Crystal & Case & Functional & Remark & Result \\
\hline
methylated amorphous SiO2 (a model of SiOCH), with 2.8 Si-CH3 and 1.4 OH per nm² & tris(tert-butoxy)(hydroxy)silane adsorbed, 1.45 nm² cell, gas at 10 Pa & transition-state theory on r2SCAN+rVV10 & not checked against measurements; one patch of a glass that a learned potential made; the slab may have a lower form & lg θ$_{eq}$ for molecular adsorption at 250 °C, with no reactions considered -6.3 \\
NH$_2$/NH-terminated amorphous Si$_3$N$_4$ (4.3 NH$_2$/nm², 4.3 NH/nm²) & bis(tert-butylimido)bis(dimethylamido)molybdenum adsorbed on a full inhibitor layer of butanal (bound by butanal → C4H8O*; 0.9 per nm²), 1.16 nm² cell, gas at 10 Pa & transition-state theory on rev-vdW-DF2//r2SCAN+rVV10 & not checked against measurements; crowded by its periodic images; one patch of a glass that a learned potential made; the slab has a lower form; with estimated vibrations & lg θ$_{eq}$ for molecular adsorption at 250 °C, with no reactions considered -6.2 \\
amorphous Al$_2$O$_3$ with 7.2×10¹⁴ OH/cm² & MoOCl4 adsorbed on a full inhibitor layer of ethanol (bound by EtOH + OH* → C2H5O* + H2O; 5.4 per nm²), less one molecule per cell,, 1.11 nm² cell, gas at 10 Pa & transition-state theory on optB88-vdW//r2SCAN+rVV10 & not checked against measurements; one patch of a glass that a learned potential made; the slab has a lower form; with estimated vibrations & lg θ$_{eq}$ for molecular adsorption at 400 °C, with no reactions considered -5.7 \\
clean W(110) & isopropoxodimethylaluminium adsorbed on a full inhibitor layer of acetic acid (bound by AcOH → C2H3O2* + ½ H2; 7.4 per nm²), less one molecule per cell,, 1.48 nm² cell, gas at 10 Pa & transition-state theory on rev-vdW-DF2//r2SCAN+rVV10 & not checked against measurements; a better pose may have been missed; the adsorbed precursor has a lower state, perhaps behind a barrier; with estimated vibrations & lg θ$_{eq}$ for molecular adsorption at 250 °C, with no reactions considered -10.8 \\
clean Ru(0001) & (ethylcyclopentadienyl)(pyrrolyl)ruthenium adsorbed on a full inhibitor layer of butanethiol (bound by BuSH → C4H9S* + ½ H2; 5.7 per nm²), less one molecule per cell,, 1.57 nm² cell, gas at 10 Pa & transition-state theory on optB88-vdW//r2SCAN+rVV10 & not checked against measurements; with estimated vibrations & lg θ$_{eq}$ for molecular adsorption at 250 °C, with no reactions considered -6.4 \\
bare noncrystalline HfO$_2$ & butanethiol adsorbed, 1.19 nm² cell, gas at 10 Pa & transition-state theory on r2SCAN+rVV10 & one patch of a glass that a learned potential made & lg θ$_{eq}$ for molecular adsorption at 250 °C, with no reactions considered 0.0 \\
clean Mo(110) & MoO2Cl2 adsorbed on a full inhibitor layer of pyrrole (bound by pyrrole → C4H4N* + ½ H2; 4.6 per nm²), less one molecule per cell,, 1.54 nm² cell, gas at 10 Pa & transition-state theory on optB88-vdW//r2SCAN+rVV10 & not checked against measurements; the inhibitors move aside, over an unknown barrier; with estimated vibrations & lg θ$_{eq}$ for molecular adsorption at 400 °C, with no reactions considered 0.0 \\
Cu$_2$O(100) with 5.6×10¹⁴ cm⁻² bridging OH (copper native oxide model) & bis(ethylcyclopentadienyl)ruthenium adsorbed, 1.43 nm² cell, gas at 10 Pa & transition-state theory on r2SCAN+rVV10 & not checked against measurements & lg θ$_{eq}$ for molecular adsorption at 250 °C, with no reactions considered -3.8 \\
bare Cu(111) & H2O adsorbed on a full inhibitor layer of trichloro(propyl)silane (bound by Si(nPr)Cl3 → SiC3H7Cl2* + Cl*; 2.0 per nm²), 1.48 nm² cell, gas at 10 Pa & transition-state theory on r2SCAN+rVV10 & this method missed its lab check on layers' densities and losses; includes a rearrangement of the surface & lg θ$_{eq}$ for molecular adsorption at 250 °C, with no reactions considered -8.6 \\